Computed values

At the RPBE at r2SCAN's lattice level, a complex of interstitial hydrogen and nitrogen substituting for oxygen in α-quartz SiO2 (charge 0, C1 symmetry, local vibrational mode: the 3rd highest of 3, an asymmetric Si-N-Si stretch, in a phonon gap) (remark: its lab check passed, but had no case like this) shows a harmonic frequency of 983 cm-1. According to rev-vdW-DF2, the band of the bend of SiH bonded to three Si (2 modes per cell) at the reacting site before the step Si-H* + Si(nPr)(OMe)3 → Si-Si(nPr)(OMe)2* + MeOH on H-saturated Si(100)-2×1 (two H per dimer, one on each Si) (lateral cell size 1.2 nm²) has an intensity-weighted mean harmonic frequency of 592 cm-1. At the r2SCAN+rVV10 level, the band of the antisymmetric C-H stretch of CH3 bonded to O (5 modes per cell) at the reacting site after the step O-H* + Hf(OMe)4 → O-Hf(OMe)3* + MeOH on hydroxyl-covered (0001) face of alpha-Al2O3 with 15.3 bridged OH groups/nm² (lateral cell size 1.4 nm²) (remark: such values missed their lab check in r2SCAN+rVV10; the product may have lower forms) shows an intensity-weighted mean harmonic frequency of 3011 cm-1, a band position with Morse anharmonic correction of 2877 cm-1 and a harmonic frequency with H replaced by D of 2232 cm-1. At the PBEsol at r2SCAN's lattice level, a complex of interstitial hydrogen and interstitial fluorine in GaN (charge 0, Cs symmetry, local vibrational mode: the 2nd highest of 8, a bend or wag of H across its bond to N) shows a harmonic frequency of 979 cm-1. At the r2SCAN+rVV10 level, a gain peak (mostly the C-H stretch of CH3 bonded to N) in the infrared difference spectrum (after less before, reacting groups only, field normal to the surface, 20 cm-1 line width) of the step N-H* + SiMe2(NMe2)2 → N-SiMe2(NMe2)* + HNMe2 on β-Si3N4(0001) with NH2 and NH coverages of 6.0 and 6.0 nm⁻² (lateral cell size 1.5 nm²) (remark: such values missed their lab check in r2SCAN+rVV10; the product may have lower forms) shows a harmonic vibrational frequency of 2924 cm-1.